Calculated properties

Ag2Au2SnPbO4 (C2), -1% biaxial strain in the (001) plane by PBEsol (remark: without LO-TO splitting) => highest-frequency Γ mode without LO–TO splitting 536 1/cm
triclinic In<sub>2</sub>SnS<sub>5</sub> (P1), on the lattice of In2SnSe5 by PBEsol (remark: without LO-TO splitting) => highest-frequency Γ mode without LO–TO splitting 360 1/cm
orthorhombic V<sub>3</sub>Ag (Cmmm) by LDA (remark: without LO-TO splitting) => highest-frequency Γ mode without LO–TO splitting 275 1/cm
rhombohedral W<sub>2</sub>CoIr<sub>3</sub> (R-3m) by SevenNet-0 (machine-learned potential) (remark: not the ground state; without LO-TO splitting) => highest-frequency Γ mode without LO–TO splitting 311 1/cm
MnCo (Pmma), +1% biaxial strain in the (001) plane, other dimensions held by PBEsol (remark: without LO-TO splitting) => highest-frequency Γ mode without LO–TO splitting 302 1/cm
orthorhombic In<sub>3</sub>BP<sub>4</sub> (Amm2) by GFN1-xTB (tight binding) (remark: without LO-TO splitting) => highest-frequency Γ mode without LO–TO splitting 528 1/cm
monoclinic lutetium orthotantalate (P2/c), +0.8% uniaxial strain along [010] by PBEsol (remark: without LO-TO splitting) => highest-frequency Γ mode without LO–TO splitting 805 1/cm
tetragonal NbFe<sub>4</sub> (I4/mmm) by PET-OMat-S (machine-learned potential) (remark: without LO-TO splitting) => highest-frequency Γ mode without LO–TO splitting 275 1/cm